amorphous ternary oxide containing indium and gallium in a mole ratio of 1 to 5, O atom (bonded to 1 In and 2 Ga; 3.99 Å from the defect) at interstitial H (charge -1; as H on metal; nearest metals Ga at 1.5 Å, Ga at 2.6 Å, Ga at 2.7 Å, In at 2.8 Å and Ga at 3.1 Å); LAK on r²SCAN geometries (remark: such values missed their lab check; a learned potential made the glass; usually not the lowest form at this charge; includes a lasting rearrangement of the glass; the sign means little, as η is near 1); C_Q(¹⁷O): 2.67 MHz
amorphous Ga-Zn oxide (Ga:Zn = 1:1), O atom (bonded to 3 Ga; 3.37 Å from the defect) at an O vacancy holding one H (charge +1; as H on metal; the missing O was bonded to 2 Ga and 1 Zn; nearest metals Ga at 1.8 Å, Ga at 1.9 Å, Zn at 2.6 Å, Zn at 2.9 Å and Ga at 3.3 Å); LAK on r²SCAN geometries (remark: such values missed their lab check; a learned potential made the glass); C_Q(¹⁷O): 5.09 MHz
amorphous In-Ga-Zn-O (In:Ga:Zn = 1:2:1), O atom (bonded to 1 Ga and 3 Zn; 3.68 Å from the defect) at interstitial H (charge +1; as a hydroxyl; nearest metals Ga at 2.3 Å, In at 2.6 Å, Ga at 2.8 Å, Ga at 2.8 Å and Ga at 2.9 Å); HSE06 on r²SCAN geometries (remark: such values missed their lab check; a learned potential made the glass); C_Q(¹⁷O): 1.57 MHz
amorphous In-Ga-Zn-O (In:Ga:Zn = 5:1:6), O atom (bonded to 3 In and 1 Zn; 3.80 Å from the defect) at an O vacancy holding one H (charge +1; as H on metal; the missing O was bonded to 3 In; nearest metals In at 2.1 Å, In at 2.3 Å, In at 2.5 Å, Zn at 3.4 Å and In at 3.5 Å); r²SCAN (remark: such values missed their lab check; a learned potential made the glass); C_Q(¹⁷O): 2.91 MHz; EFG asymmetry parameter η: 0.56
amorphous In-Ga-Zn-O (In:Ga:Zn = 3:2:1), O atom (bonded to 2 In and 1 Zn at 1.98 to 2.12 Å), pristine, quenched model 5; r²SCAN (remark: such values missed their lab check; a learned potential made the glass); C_Q(¹⁷O): -3.80 MHz; EFG asymmetry parameter η: 0.74
amorphous ternary oxide containing gallium and zinc in a mole ratio of 1 to 5, O atom (bonded to 1 Ga and 2 Zn; 3.60 Å from the defect) at interstitial H (charge -1; as H on metal; nearest metals Zn at 1.6 Å, Ga at 1.7 Å, Ga at 3.1 Å, Zn at 3.2 Å and Zn at 3.4 Å); LAK on r²SCAN geometries (remark: such values missed their lab check; a learned potential made the glass; usually not the lowest form at this charge); C_Q(¹⁷O): 3.92 MHz
amorphous In-Ga-Zn oxide (In:Ga:Zn = 10:1:1), O atom (bonded to 4 In at 2.10 to 2.27 Å), defect-free, quenched sample 6; r²SCAN (remark: such values missed their lab check; a learned potential made the glass); C_Q(¹⁷O): 2.20 MHz; EFG asymmetry parameter η: 0.47
amorphous In-Ga-Zn oxide (In:Ga:Zn = 2:1:2), O atom (bonded to 3 In at 2.04 to 2.14 Å), defect-free, quenched sample 5; r²SCAN (remark: such values missed their lab check; a learned potential made the glass); C_Q(¹⁷O): 2.32 MHz; EFG asymmetry parameter η: 0.23